Simulation summary

r²SCAN gives a chlorine-on-selenium substitution adjacent to a vacant selenium site in 2H-WSe$_{2}$ (space group P6$_{3}$/mmc, hexagonal) (2H, expt. lattice constants, q = -1, Cs defect symmetry) an average Cl–W bond length over 3 bonds to the defect Cl of 2.435 Å and a net spin magnetic moment of 0 Bohr magnetons.